Crystal & Space group & Case & Method & Average DOS within approximately ±0.4 eV of the Fermi level [states/eV per atom] & Spin polarization near the Fermi level [%] & net spin magnetisation per cell [μ_B] & Maximum local spin moment [μ_B] \\
\hline
Mn2Au3Al & P4mm & Cd substituting for Au (next to 4 Al, 1 Au and 5 Mn), 1 in 12 & r2SCAN+rVV10 & 0.330 & -13.92 & 34.67 & 4.287 \\
α-Sr2VO4 & I4/mmm & Ca substituting for Sr, 1 in 10 & DFT (PBEsol) & 0.292 & 69.75 & 4.157 & 0.704 \\